{"compound": "the reaction CH3C(CH)C(CH2)CH3* → CH3C(C)C(CH2)CH3* + H* on Ru(0001)", "method": "harmonic transition-state theory on r2SCAN+rVV10//rev-vdW-DF2", "remark": "the same calculation in rev-vdW-DF2 missed its lab check on barriers", "log10 of the forward rate coefficient in s⁻¹ at 200 °C": 11.4, "log10 of the forward rate coefficient in s⁻¹ at 300 °C": 11.8, "log10 of the forward rate coefficient in s⁻¹ at 400 °C": 12.0, "log10 of the reverse rate constant in s⁻¹ at 300 °C, per site at unit coverages": 7.8}
{"compound": "Ir(CH2CHCH2)(CO)3* → Ir(CO)3* + CH2CHCH2* on Si-terminated IrSi(011) (b < a < c)", "method": "harmonic transition-state theory on r2SCAN+rVV10//rev-vdW-DF2", "remark": "the same calculation in rev-vdW-DF2 missed its lab check on barriers", "log10 of the forward rate coefficient in s⁻¹ at 200 °C": 10.1, "log10 of the forward rate coefficient in s⁻¹ at 300 °C": 10.7, "log10 of the forward rate coefficient in s⁻¹ at 400 °C": 11.2, "log10 of the reverse rate constant in s⁻¹ at 300 °C, per site at unit coverages": 0.0, "log10 of the reaction probability per gas-surface collision at 300 °C": 0.0}